Computed values

When the reaction Ru(Me-amd)2(CO)2* → Ru(CH3NC(CH3)NCH2)(Me-amd)(CO)2* + H* on Ru(0001) precovered with 12.6 Si per nm² (1.59 nm² cell, Me-amd: N,N'-dimethylacetamidinate) is calculated with optB88-vdW//rev-vdW-DF2 (remark: the same calculation in rev-vdW-DF2 missed its lab check on clean surfaces' barriers; the surface itself rearranges; the layer rearranges into a higher form than its reference, and a lower one may exist; an adsorbed state may be short-lived; the layer has a lower arrangement that the search missed; the search may have missed a lower arrangement of the layer), the reverse activation barrier from the separately adsorbed products is 2.73 eV.
When Si3H8* → SiH3SiHSiH3* + H* on Cl-precovered Co/Si-terminated CoSi(100) (8.5 Cl/nm²) (A = 1.17 nm²) is calculated with r2SCAN+rVV10//rev-vdW-DF2 (remark: the same calculation in rev-vdW-DF2 missed its lab check on clean surfaces' barriers; the surface itself rearranges; the layer rearranges into a higher form than its reference, and a lower one may exist; the barrier may be too low, as DFT didn't follow the whole path; the slab's lower magnetic state isn't used), the reverse activation barrier from the separately adsorbed products is 1.29 eV and the energy of the transition state relative to the gas-phase reactant is 0.88 eV.
We ran r2SCAN+rVV10//rev-vdW-DF2 on the reaction SiH3Cl* → SiH3* + Cl* on Si-terminated tetragonal WSi2(112) precovered with 12.9 O per nm² (1.24 nm² cell) (remark: the same calculation in rev-vdW-DF2 missed its lab check on clean surfaces' barriers; the surface itself rearranges; may include a further rebuilding of the surface) and found that its reverse activation barrier from the separately adsorbed products is 2.08 eV and its energy of the transition state relative to the gas-phase reactant is 1.12 eV.
When the decomposition of surface-bound HCOOH to surface-bound COOH and H on Mo(321) with 9.0 coadsorbed CO per nm² (A = 1.11 nm²) is calculated with r2SCAN+rVV10//rev-vdW-DF2 (remark: the same calculation in rev-vdW-DF2 missed its lab check on clean surfaces' barriers; the layer rearranges into a higher form than its reference, and a lower one may exist; the layer has a lower arrangement that the search missed; the search may have missed a lower arrangement of the layer), the reverse activation barrier from the separately adsorbed products is 0.91 eV.
When the AlI* → Al* + I* step on Al/Co-terminated CoAl(110) carrying a preadsorbed phosphorus density of 5.5 per nm² (A = 0.91 nm²) is calculated with optB88-vdW//rev-vdW-DF2 (remark: the same calculation in rev-vdW-DF2 missed its lab check on clean surfaces' barriers), the reverse activation barrier from the separately adsorbed products is 0.32 eV and the energy of the transition state relative to the gas-phase reactant is -1.66 eV.
We ran r2SCAN+rVV10//rev-vdW-DF2 on the reaction AlCl* → Al* + Cl* on Al/Rh-terminated RhAl(110) precovered with 8.9 O per nm² (1.01 nm² cell) (remark: the same calculation in rev-vdW-DF2 missed its lab check on clean surfaces' barriers; the surface itself rearranges; the saddle has no imaginary mode on a rigid slab; the layer rearranges into a higher form than its reference, and a lower one may exist; may include a further rebuilding of the surface) and found that its reverse activation barrier from the separately adsorbed products is 1.04 eV.
When adsorbed HCl splitting into Cl* and H* on the Ni/Si-terminated NiSi (111) facet precovered with 6.9 Cl per nm² (A = 1.16 nm²) is calculated with optB88-vdW//rev-vdW-DF2 (remark: the same calculation in rev-vdW-DF2 missed its lab check on clean surfaces' barriers; the layer rearranges into a higher form than its reference, and a lower one may exist), the reverse activation barrier from the separately adsorbed products is 1.13 eV.
When the reaction CO2* → CO* + O* on Ir(211) precovered with 7.3 CO per nm² (A = 1.09 nm²) is calculated with rev-vdW-DF2 (remark: this method missed its lab check on clean surfaces' barriers; the layer rearranges into a higher form than its reference, and a lower one may exist; the layer has a lower arrangement that the search missed; the barrier may be too high, as the path starts above the reactants' lowest state; counts from the reactant's rearranged layer), the reverse activation barrier from the separately adsorbed products is 1.58 eV.
When the reaction CH3CH2OH* → CH3CHOH* + H* on Rh(111) precovered with 1.9 acac per nm² (1.57 nm² cell, acac: acetylacetonate) is calculated with RPBE//rev-vdW-DF2, the reverse activation barrier from the separately adsorbed products is 0.53 eV.
When the reaction HI* → H* + I* on Ru/Si-terminated CsCl-type RuSi(110) precovered with 5.1 I per nm² (A = 0.97 nm²) is calculated with optB88-vdW//rev-vdW-DF2 (remark: the same calculation in rev-vdW-DF2 missed its lab check on clean surfaces' barriers; the layer rearranges into a higher form than its reference, and a lower one may exist), the reverse activation barrier from the separately adsorbed products is 0.61 eV.
We ran optB88-vdW//rev-vdW-DF2 on the reaction H2* → 2 H* on Al-terminated Al3Ti(110) precovered with 21.4 H per nm² (A = 1.4 nm²) (remark: the same calculation in rev-vdW-DF2 missed its lab check on clean surfaces' barriers; the surface itself rearranges; the barrier may be too high, as the path starts above the reactants' lowest state; the layer rearranges into a higher form than its reference, and a lower one may exist; DFT didn't follow the whole path) and found that its reverse activation barrier from the separately adsorbed products is 1.42 eV.
When SiHCl3(a) → SiCl3(a) + H(a) on Si-terminated t-MoSi2(112) predosed to a coverage of 16.9 F atoms/nm² (A = 1.24 nm²) is calculated with rev-vdW-DF2 (remark: this method missed its lab check on clean surfaces' barriers; the surface itself rearranges; the layer rearranges into a higher form than its reference, and a lower one may exist; the layer has a lower arrangement that the search missed; may include a further rebuilding of the surface; further bonds break past the saddle), the reverse activation barrier from the separately adsorbed products is 2.26 eV.
We ran rev-vdW-DF2 on the reaction SiH2I2* → SiH2I* + I* on Si-terminated IrSi(011) (axes b < a < c) precovered with 7.6 Si per nm² (A = 1.57 nm²) (remark: this method missed its lab check on clean surfaces' barriers; the surface itself rearranges; DFT didn't follow the whole path) and found that its reverse activation barrier from the separately adsorbed products is 1.17 eV.
When the reaction SiH2I2* → SiHI2* + H* on Si-terminated CoSi2(111) precovered with 2.7 Me-amd per nm² (1.49 nm² cell, Me-amd: N,N'-dimethylacetamidinate) is calculated with rev-vdW-DF2 (remark: this method missed its lab check on clean surfaces' barriers; the layer rearranges into a lower form than its reference; the layer rearranges into a higher form than its reference, and a lower one may exist; the layer has a lower arrangement that the search missed; the barrier may be too low, as DFT didn't follow the whole path), the reverse activation barrier from the separately adsorbed products is 1.18 eV.
We ran rev-vdW-DF2 on the reaction SiH3Cl* → SiH3* + Cl* on Ni-terminated δ-Ni2Si(100) (axes b < a < c) precovered with 5.7 Cl per nm² (A = 1.05 nm²) (remark: this method missed its lab check on clean surfaces' barriers; the barrier may be too high, as the path starts above the reactants' lowest state) and found that its reverse activation barrier from the separately adsorbed products is 0.44 eV, its energy of the transition state relative to the gas-phase reactant is -1.06 eV and its energy of the transition state less that on the clean surface, both relative to the gas is 0.18 eV.
When the elementary step SiH3CH3* → SiH2CH3* + H* on the Si termination of C54-TiSi2(111) at 8.8 nm⁻² Si precoverage (A = 1.36 nm²) is calculated with RPBE//rev-vdW-DF2, the reverse activation barrier from the separately adsorbed products is 1.51 eV and the energy of the transition state relative to the gas-phase reactant is 1.15 eV.